Relaxed structures from a DFT study of these cases, among others:
- a parallel bilayer of CdCl2 on ZrSe2 in AbC AbC stacking; sites lettered from the bottom, anions in capitals, strained to a common lattice
- a parallel bilayer of CdCl2 on ZrSe2 in AbC BcA stacking; sites lettered from the bottom, anions in capitals, strained to a common lattice
- a parallel bilayer of CdCl2 on ZrSe2 midway between AbC AbC and AbC BcA stacking; sites lettered from the bottom, anions in capitals, strained to a common lattice
- a parallel bilayer of CdCl2 on ZrSe2 in AbC CaB stacking; sites lettered from the bottom, anions in capitals, strained to a common lattice
- a parallel bilayer of CdCl2 on ZrSe2 sliding from AbC AbC to AbC BcA stacking; sites lettered from the bottom, anions in capitals, strained to a common lattice
- a parallel bilayer of CdCl2 on ZrSe2 with its upper layer shifted 1/6 of the cell's long diagonal from AbC CaB stacking; sites lettered from the bottom, anions in capitals, strained to a common lattice
- a parallel bilayer of CdCl2 on ZrSe2 with its upper layer shifted 5/12 of the cell's long diagonal from AbC CaB stacking; sites lettered from the bottom, anions in capitals, strained to a common lattice
- a parallel bilayer of CdCl2 on ZrSe2 with its upper layer shifted 7/12 of the cell's long diagonal from AbC CaB stacking; sites lettered from the bottom, anions in capitals, strained to a common lattice

They can include metastable forms, forms that only their symmetry keeps from distorting, and reference structures, such as a clean host or a free molecule. Many lattices were held, and may come from another functional.

A free-standing sheet (1 Cd and 2 Cl atoms), relaxed in r2SCAN+rVV10:
3
Lattice="3.2896 -1.8992 0 3.2896 1.8992 0 0 0 17" pbc="T T F"
Cl 0 0 7.041
Cd 2.193 0 8.5
Cl 4.386 0 9.959

A free-standing sheet (1 Cd, 2 Cl, 2 Se and 1 Zr atoms), relaxed in r2SCAN+rVV10:
6
Lattice="3.2896 -1.8992 0 3.2896 1.8992 0 0 0 24" pbc="T T F"
Se 0 0 7.124
Zr 2.193 0 8.689
Se 4.386 0 10.253
Cl 4.386 0 13.959
Cd 0 0 15.417
Cl 2.193 0 16.876

A free-standing sheet (1 Cd, 2 Cl, 2 Se and 1 Zr atoms), relaxed in r2SCAN+rVV10 with the layers' lateral shift held:
6
Lattice="3.2896 -1.8992 0 3.2896 1.8992 0 0 0 24" pbc="T T F"
Se 0.001 0 7.252
Zr 2.196 0 8.817
Se 4.383 0 10.382
Cl 5.495 0 13.831
Cd 1.094 0 15.289
Cl 3.28 0 16.748

A free-standing sheet (1 Cd, 2 Cl, 2 Se and 1 Zr atoms), relaxed in r2SCAN+rVV10:
6
Lattice="3.2896 -1.8992 0 3.2896 1.8992 0 0 0 24" pbc="T T F"
Se 0 0 7.441
Zr 2.193 0 9.007
Se 4.386 0 10.571
Cl 0 0 13.643
Cd 2.193 0 15.099
Cl 4.386 0 16.558

A free-standing sheet (1 Cd, 2 Cl, 2 Se and 1 Zr atoms), relaxed in r2SCAN+rVV10 with the layers' lateral shift held:
6
Lattice="3.2896 -1.8992 0 3.2896 1.8992 0 0 0 24" pbc="T T F"
Se 6.578 0 7.404
Zr 2.192 0 8.969
Se 4.388 0 10.534
Cl 0.542 0 13.68
Cd 2.743 0 15.136
Cl 4.939 0 16.596

A free-standing sheet (1 Cd, 2 Cl, 2 Se and 1 Zr atoms), relaxed in r2SCAN+rVV10 with the layers' lateral shift held:
6
Lattice="3.2896 -1.8992 0 3.2896 1.8992 0 0 0 24" pbc="T T F"
Se 0 0 7.37
Zr 2.193 0 8.936
Se 4.386 0 10.5
Cl 1.094 0 13.713
Cd 3.29 0 15.17
Cl 5.485 0 16.629

A free-standing sheet (1 Cd, 2 Cl, 2 Se and 1 Zr atoms), relaxed in r2SCAN+rVV10 with the layers' lateral shift held:
6
Lattice="3.2896 -1.8992 0 3.2896 1.8992 0 0 0 24" pbc="T T F"
Se 0 0 7.383
Zr 2.194 0 8.948
Se 4.385 0 10.513
Cl 1.647 0 13.701
Cd 3.837 0 15.158
Cl 6.029 0 16.617

A free-standing sheet (1 Cd, 2 Cl, 2 Se and 1 Zr atoms), relaxed in r2SCAN+rVV10:
6
Lattice="3.2896 -1.8992 0 3.2896 1.8992 0 0 0 24" pbc="T T F"
Se 0 0 7.405
Zr 2.193 0 8.97
Se 4.386 0 10.535
Cl 2.193 0 13.679
Cd 4.386 0 15.135
Cl 0 0 16.594

A free-standing sheet (1 Cd, 2 Cl, 2 Se and 1 Zr atoms), relaxed in r2SCAN+rVV10 with the layers' lateral shift held:
6
Lattice="3.2896 -1.8992 0 3.2896 1.8992 0 0 0 24" pbc="T T F"
Se 6.578 0 7.246
Zr 2.191 0 8.812
Se 4.389 0 10.376
Cl 3.279 0 13.837
Cd 5.485 0 15.295
Cl 1.104 0 16.754

A free-standing sheet (2 Se and 1 Zr atoms), relaxed in rev-vdW-DF2:
3
Lattice="3.2821 -1.8949 0 3.2821 1.8949 0 0 0 18" pbc="T T F"
Se 0 0 7.419
Zr 2.188 0 9
Se 4.376 0 10.581

A free-standing sheet (1 Cd and 2 Cl atoms), relaxed in rev-vdW-DF2:
3
Lattice="3.2821 -1.8949 0 3.2821 1.8949 0 0 0 17" pbc="T T F"
Cl 0 0 7.019
Cd 2.188 0 8.5
Cl 4.376 0 9.981

A free-standing sheet (1 Cd, 2 Cl, 2 Se and 1 Zr atoms), relaxed in rev-vdW-DF2:
6
Lattice="3.2821 -1.8949 0 3.2821 1.8949 0 0 0 24" pbc="T T F"
Se 0 0 7.122
Zr 2.188 0 8.703
Se 4.376 0 10.282
Cl 4.376 0 13.915
Cd 0 0 15.397
Cl 2.188 0 16.879

A free-standing sheet (1 Cd, 2 Cl, 2 Se and 1 Zr atoms), relaxed in rev-vdW-DF2 with the layers' lateral shift held:
6
Lattice="3.2821 -1.8949 0 3.2821 1.8949 0 0 0 24" pbc="T T F"
Se 0.001 0 7.244
Zr 2.191 0 8.825
Se 4.372 0 10.405
Cl 5.485 0 13.793
Cd 1.091 0 15.275
Cl 3.271 0 16.756

A free-standing sheet (1 Cd, 2 Cl, 2 Se and 1 Zr atoms), relaxed in rev-vdW-DF2:
6
Lattice="3.2821 -1.8949 0 3.2821 1.8949 0 0 0 24" pbc="T T F"
Se 0 0 7.429
Zr 2.188 0 9.01
Se 4.376 0 10.591
Cl 0 0 13.609
Cd 2.188 0 15.089
Cl 4.376 0 16.57

A free-standing sheet (1 Cd, 2 Cl, 2 Se and 1 Zr atoms), relaxed in rev-vdW-DF2 with the layers' lateral shift held:
6
Lattice="3.2821 -1.8949 0 3.2821 1.8949 0 0 0 24" pbc="T T F"
Se 6.563 0 7.393
Zr 2.187 0 8.975
Se 4.378 0 10.555
Cl 0.538 0 13.644
Cd 2.737 0 15.125
Cl 4.93 0 16.606

A free-standing sheet (1 Cd, 2 Cl, 2 Se and 1 Zr atoms), relaxed in rev-vdW-DF2 with the layers' lateral shift held:
6
Lattice="3.2821 -1.8949 0 3.2821 1.8949 0 0 0 24" pbc="T T F"
Se -0.001 0 7.355
Zr 2.188 0 8.936
Se 4.377 0 10.517
Cl 1.09 0 13.682
Cd 3.283 0 15.163
Cl 5.473 0 16.645

A free-standing sheet (1 Cd, 2 Cl, 2 Se and 1 Zr atoms), relaxed in rev-vdW-DF2 with the layers' lateral shift held:
6
Lattice="3.2821 -1.8949 0 3.2821 1.8949 0 0 0 24" pbc="T T F"
Se 0 0 7.364
Zr 2.189 0 8.945
Se 4.375 0 10.526
Cl 1.643 0 13.673
Cd 3.829 0 15.154
Cl 6.016 0 16.636

A free-standing sheet (1 Cd, 2 Cl, 2 Se and 1 Zr atoms), relaxed in rev-vdW-DF2:
6
Lattice="3.2821 -1.8949 0 3.2821 1.8949 0 0 0 24" pbc="T T F"
Se 0 0 7.386
Zr 2.188 0 8.966
Se 4.376 0 10.548
Cl 2.188 0 13.652
Cd 4.376 0 15.133
Cl 0 0 16.614

A free-standing sheet (1 Cd, 2 Cl, 2 Se and 1 Zr atoms), relaxed in rev-vdW-DF2 with the layers' lateral shift held:
6
Lattice="3.2821 -1.8949 0 3.2821 1.8949 0 0 0 24" pbc="T T F"
Se 6.563 0 7.236
Zr 2.186 0 8.817
Se 4.38 0 10.397
Cl 3.271 0 13.801
Cd 5.473 0 15.283
Cl 1.103 0 16.764

A free-standing sheet (2 Se and 1 Zr atoms), relaxed in optB86b-vdW:
3
Lattice="3.2751 -1.8909 0 3.2751 1.8909 0 0 0 18" pbc="T T F"
Se 0 0 7.416
Zr 2.183 0 9
Se 4.367 0 10.584

A free-standing sheet (1 Cd, 2 Cl, 2 Se and 1 Zr atoms), relaxed in optB86b-vdW:
6
Lattice="3.2751 -1.8909 0 3.2751 1.8909 0 0 0 24" pbc="T T F"
Se 0 0 7.12
Zr 2.183 0 8.704
Se 4.367 0 10.287
Cl 4.367 0 13.913
Cd 0 0 15.397
Cl 2.183 0 16.881

A free-standing sheet (1 Cd, 2 Cl, 2 Se and 1 Zr atoms), relaxed in optB86b-vdW with the layers' lateral shift held:
6
Lattice="3.2751 -1.8909 0 3.2751 1.8909 0 0 0 24" pbc="T T F"
Se 0.001 0 7.24
Zr 2.186 0 8.825
Se 4.363 0 10.408
Cl 5.474 0 13.792
Cd 1.088 0 15.277
Cl 3.263 0 16.76

A free-standing sheet (1 Cd, 2 Cl, 2 Se and 1 Zr atoms), relaxed in optB86b-vdW:
6
Lattice="3.2751 -1.8909 0 3.2751 1.8909 0 0 0 24" pbc="T T F"
Se 0 0 7.421
Zr 2.183 0 9.006
Se 4.367 0 10.59
Cl 0 0 13.613
Cd 2.183 0 15.095
Cl 4.367 0 16.578

A free-standing sheet (1 Cd, 2 Cl, 2 Se and 1 Zr atoms), relaxed in optB86b-vdW with the layers' lateral shift held:
6
Lattice="3.2751 -1.8909 0 3.2751 1.8909 0 0 0 24" pbc="T T F"
Se 6.549 0 7.387
Zr 2.183 0 8.972
Se 4.369 0 10.555
Cl 0.537 0 13.646
Cd 2.731 0 15.129
Cl 4.919 0 16.613

A free-standing sheet (1 Cd, 2 Cl, 2 Se and 1 Zr atoms), relaxed in optB86b-vdW with the layers' lateral shift held:
6
Lattice="3.2751 -1.8909 0 3.2751 1.8909 0 0 0 24" pbc="T T F"
Se -0.001 0 7.349
Zr 2.183 0 8.934
Se 4.367 0 10.518
Cl 1.088 0 13.684
Cd 3.276 0 15.167
Cl 5.461 0 16.651

A free-standing sheet (1 Cd, 2 Cl, 2 Se and 1 Zr atoms), relaxed in optB86b-vdW with the layers' lateral shift held:
6
Lattice="3.2751 -1.8909 0 3.2751 1.8909 0 0 0 24" pbc="T T F"
Se 0 0 7.359
Zr 2.184 0 8.943
Se 4.366 0 10.527
Cl 1.639 0 13.675
Cd 3.821 0 15.158
Cl 6.003 0 16.641

A free-standing sheet (1 Cd, 2 Cl, 2 Se and 1 Zr atoms), relaxed in optB86b-vdW:
6
Lattice="3.2751 -1.8909 0 3.2751 1.8909 0 0 0 24" pbc="T T F"
Se 0 0 7.38
Zr 2.183 0 8.964
Se 4.367 0 10.549
Cl 2.183 0 13.653
Cd 4.367 0 15.136
Cl 0 0 16.619

A free-standing sheet (1 Cd, 2 Cl, 2 Se and 1 Zr atoms), relaxed in optB86b-vdW with the layers' lateral shift held:
6
Lattice="3.2751 -1.8909 0 3.2751 1.8909 0 0 0 24" pbc="T T F"
Se 6.549 0 7.232
Zr 2.181 0 8.817
Se 4.371 0 10.4
Cl 3.263 0 13.8
Cd 5.461 0 15.284
Cl 1.101 0 16.768

A free-standing sheet (2 Se and 1 Zr atoms), relaxed in LDA:
3
Lattice="3.2236 -1.8611 0 3.2236 1.8611 0 0 0 18" pbc="T T F"
Se 0 0 7.432
Zr 2.149 0 9
Se 4.298 0 10.568

A free-standing sheet (1 Cd, 2 Cl, 2 Se and 1 Zr atoms), relaxed in LDA:
6
Lattice="3.2236 -1.8611 0 3.2236 1.8611 0 0 0 24" pbc="T T F"
Se 0 0 7.213
Zr 2.149 0 8.781
Se 4.298 0 10.35
Cl 4.298 0 13.897
Cd 0 0 15.343
Cl 2.149 0 16.788

A free-standing sheet (1 Cd, 2 Cl, 2 Se and 1 Zr atoms), relaxed in LDA with the layers' lateral shift held:
6
Lattice="3.2236 -1.8611 0 3.2236 1.8611 0 0 0 24" pbc="T T F"
Se 0.001 0 7.342
Zr 2.151 0 8.91
Se 4.296 0 10.479
Cl 5.383 0 13.768
Cd 1.072 0 15.214
Cl 3.216 0 16.659

A free-standing sheet (1 Cd, 2 Cl, 2 Se and 1 Zr atoms), relaxed in LDA:
6
Lattice="3.2236 -1.8611 0 3.2236 1.8611 0 0 0 24" pbc="T T F"
Se 0 0 7.545
Zr 2.149 0 9.114
Se 4.298 0 10.684
Cl 0 0 13.563
Cd 2.149 0 15.011
Cl 4.298 0 16.455

A free-standing sheet (1 Cd, 2 Cl, 2 Se and 1 Zr atoms), relaxed in LDA with the layers' lateral shift held:
6
Lattice="3.2236 -1.8611 0 3.2236 1.8611 0 0 0 24" pbc="T T F"
Se 6.446 0 7.507
Zr 2.148 0 9.075
Se 4.3 0 10.645
Cl 0.53 0 13.602
Cd 2.688 0 15.049
Cl 4.841 0 16.494

A free-standing sheet (1 Cd, 2 Cl, 2 Se and 1 Zr atoms), relaxed in LDA with the layers' lateral shift held:
6
Lattice="3.2236 -1.8611 0 3.2236 1.8611 0 0 0 24" pbc="T T F"
Se 0 0 7.461
Zr 2.149 0 9.029
Se 4.299 0 10.599
Cl 1.071 0 13.648
Cd 3.224 0 15.095
Cl 5.375 0 16.54

A free-standing sheet (1 Cd, 2 Cl, 2 Se and 1 Zr atoms), relaxed in LDA with the layers' lateral shift held:
6
Lattice="3.2236 -1.8611 0 3.2236 1.8611 0 0 0 24" pbc="T T F"
Se 0 0 7.467
Zr 2.149 0 9.035
Se 4.298 0 10.606
Cl 1.612 0 13.642
Cd 3.761 0 15.089
Cl 5.91 0 16.533

A free-standing sheet (1 Cd, 2 Cl, 2 Se and 1 Zr atoms), relaxed in LDA:
6
Lattice="3.2236 -1.8611 0 3.2236 1.8611 0 0 0 24" pbc="T T F"
Se 0 0 7.492
Zr 2.149 0 9.059
Se 4.298 0 10.631
Cl 2.149 0 13.617
Cd 4.298 0 15.064
Cl 0 0 16.509

A free-standing sheet (1 Cd, 2 Cl, 2 Se and 1 Zr atoms), relaxed in LDA with the layers' lateral shift held:
6
Lattice="3.2236 -1.8611 0 3.2236 1.8611 0 0 0 24" pbc="T T F"
Se -0.001 0 7.332
Zr 2.148 0 8.9
Se 4.3 0 10.469
Cl 3.216 0 13.778
Cd 5.374 0 15.224
Cl 1.08 0 16.669

A free-standing sheet (1 Cd, 2 Cl, 2 Se and 1 Zr atoms), relaxed in r2SCAN+rVV10 with the layers' lateral shift held:
6
Lattice="3.2896 -1.8992 0 3.2896 1.8992 0 0 0 24" pbc="T T F"
Se 3.289 1.897 7.322
Zr 2.193 -0.002 8.888
Se 4.386 0.004 10.452
Cl 1.094 0.465 13.762
Cd 3.29 0.477 15.219
Cl 5.484 0.482 16.678
